Calculated properties

Task: estimate the Boltzmann equation in the hybrid HSE06 result for kesterite Ag<sub>2</sub>ZnSnTe<sub>4</sub> (temperature: 120).
Answer: mean lattice thermal conductivity at 120 K by the Boltzmann equation in HSE06 5.76 W/(m K), lattice thermal conductivity in its worst direction at 120 K by the Boltzmann equation in HSE06 5.55 W/(m K), ratio of the best direction's lattice thermal conductivity to the worst's at 120 K by the Boltzmann equation in HSE06 1.06, mean width of the phonons, as a share of their frequency, at 120 K by the Boltzmann equation in HSE06 1.07 % and share of the lattice thermal conductivity that is tunnelling between modes at 120 K by the Boltzmann equation in HSE06 0.67 %